Simulation summary

Crystal & System & Functional & Energy relative to the unstrained cell [meV/atom] & Uniaxial stress, positive in tension [GPa] \\
\hline
3R graphite (carbon) & uniaxial strain ∥ [1-100]: +2.4% & r2SCAN+rVV10 & 16.00 & 24.35 \\